Calculated properties

Task: estimate the BLYP result for tetragonal Ag3 Ta2 [I4/mmm] (remark: doubtful: it includes the strain energy of another functional's geometry).
Answer: heat of formation 0.4 eV atom⁻¹

Task: estimate the DFT-PBEsol result for orthorhombic Ba1 O6 Sr1 Zr2 [Amm2] (-2% biaxial strain in the (100) plane) (remark: doubtful: the result may have an error that comes from the set-up or the analysis).
Answer: directional harmonic mean hole mass ⟨1/m_h*⟩⁻¹ 1.228 m₀

Q: What does DFT-PBEsol give for tetragonal Br2 Cl2 Mg1 Rb2 [I4/mmm]?
A: The theoretical direct gap E_g,dir is 4.392 eV.

Q: What does HSE06+D3(BJ) give for monoclinic Pt3 Se8 Ta1 [C2/m] (at 8 GPa)?
A: The theoretical band gap is 0.0 eV.

Q: What does MGGAC give for rhombohedral Br1 Ca4 I1 N2 [R-3m]?
A: The theoretical band gap is 3.0 eV.

Task: estimate the SevenNet-0 (machine-learned potential) result for monoclinic Cd1 Cu1 F5 [C2/m].
Answer: Voigt–Reuss–Hill shear modulus 21.33 GPa, Young's modulus (Voigt–Reuss–Hill average) 53.24 GPa, Poisson's ratio (Hill) 0.248, aggregate compressional wave velocity V_P 3.708 km/s, isotropic aggregate V_S 2.147 km/s and Debye temperature from elastic constants 295.1 K

Task: estimate the DFT-HSE06 result for monoclinic Bi1 In2 La1 Se4 [P2/m] (-1.2% biaxial strain in the (010) plane) (remark: doubtful: the gap is so narrow that the bands may be crossed or inverted).
Answer: theoretical band gap 0.1 eV

Q: What does DFT-PBEsol give for orthorhombic Co1 Cu3 [Cmcm] (spins up-up-down-down)?
A: The density of states within about 0.4 eV of the Fermi energy is 0.930 states/eV per atom, the maximum site-projected spin moment is 1.284 Bohr magnetons and the energy relative to the state initialized with parallel spins is 118.5 meV per Co atom.